DFT results

Crystal  System  Method  Remark  Result
4H-carborundum  Mg–Si complex (Mg_Si–Si_C), 4H polytype, charge +1, spin 1/2, on the hexagonal site of Si and the quasi-cubic site of C, about Cs symmetry, nucleus: Si with 3 C at 1.87 to 1.90 Å and 1 Si at 2.30 Å, 2.3 Å from the atom with the most spin  PBEsol on HSE06 geometries  this charge is never the stable one  net spin within the atom's Voronoi cell 0.010 electrons
baddeleyite-type hafnium dioxide  Ti–Zr complex (Ti_Hf–Zr_Hf), charge -1, spin 1/2, about C1 symmetry, nucleus: Ti with 7 O at 2.03 to 2.32 Å, part of the defect and with the most spin  r2SCAN on HSE06 geometries  transition-metal guests' couplings missed their lab check; much of the isotropic part may be the PAW potential's error; the orbital term is left out, and may be large; in a test radical the isotropic part was over 25% off the all-electron value  isotropic part of the ⁴⁷Ti hyperfine tensor 23.5 MHz